{"compound": "ordered Ta0.2Nb0.8Mn", "space_group": "P4/mmm, no. 123", "method": "PET-OMat-S (machine-learned potential)", "Voigt–Reuss–Hill shear modulus [GPa]": 91.60, "polycrystalline Young's modulus (Hill) [GPa]": 240.2, "elastic modulus C11 [GPa]": 395.0, "elastic modulus C12 [GPa]": 121.4, "elastic modulus C13 [GPa]": 121.1, "elastic modulus C33 [GPa]": 393.4}
{"compound": "Pb6Te3SeBr4", "space_group": "P1, no. 1", "method": "PET-MAD-S 1.6 (machine-learned potential)", "Voigt–Reuss–Hill shear modulus [GPa]": 8.23, "polycrystalline Young's modulus (Hill) [GPa]": 20.64, "maximum zone-centre vibrational frequency of the computational cell [cm⁻¹]": 130.8, "E_mix (ref. Pb3Te2Br2 and Pb3Se2Br2, both C2/m) [meV atom⁻¹]": 4.009, "VRH Poisson's ratio": 0.254, "polycrystalline longitudinal elastic wave velocity v_l [km/s]": 1.986}
{"compound": "Mo6CuPt", "space_group": "Pm-3, no. 200", "method": "MACE-MPA-0 (machine-learned potential)", "Voigt–Reuss–Hill shear modulus [GPa]": 81.59, "polycrystalline Young's modulus (Hill) [GPa]": 224.2, "maximum zone-centre vibrational frequency of the computational cell [cm⁻¹]": 180.9, "E_mix (ref. Mo3Pt and Mo3Cu, both Pm-3n) [meV atom⁻¹]": 15.90, "VRH Poisson's ratio": 0.374, "polycrystalline longitudinal elastic wave velocity v_l [km/s]": 6.010}
{"compound": "Bi4Sb2Se4Te5", "space_group": "Cm, no. 8", "method": "SevenNet-0+D3(BJ) (machine-learned potential)", "Voigt–Reuss–Hill shear modulus [GPa]": 12.33, "polycrystalline Young's modulus (Hill) [GPa]": 33.41, "VRH Poisson's ratio": 0.355}